We ran DFT (r2SCAN) on BaMgPdAl (R3m) and found that its formation enthalpy is -0.44 eV atom⁻¹. We ran hybrid DFT (HSE06) on a neutral Sb vacancy in Ti₆CoSb₂ (P-62m) (27-atom cell, μi = μi(pure element)) (remark: doubtful: it includes the strain energy of another functional's geometry) and found that its defect formation energy is 4.32 eV. When Pb incorporated on the Li sublattice in cation-ordered rock salt lithium orthoniobate (1 in every 12 substituted) is calculated with GW (G0W0 from r2SCAN), the computed widest DOS gap near the Fermi level EF is 3.143 eV and the computed highest occupied to lowest unoccupied eigenvalue gap is 1.168 eV. We ran DFT (r2SCAN) on the Fe₃Co₄ (001) surface (I4/mmm) (film thickness 9.8 Å) and found that its magnetization M is 2.22 μB/atom.